DFT results

PBEsol+DMFT run on IrNi3 [P4/mmm], (110) slab, 7.3 Å thin film finished: calculated band gap = 0.00 eV
r2SCAN run on ordered Al0.8Ga0.2P0.6As0.4 [Cm], (010) slab, 5.9 Å thin film finished: calculated band gap = 0.65 eV
HISS run on RhNbO4 [P2/c], (010) slab, 17.1 Å thin film finished: calculated band gap = 3.12 eV
HSE06 run on GeCr2VSe2S4 [P1] finished: calculated band gap = 0.00 eV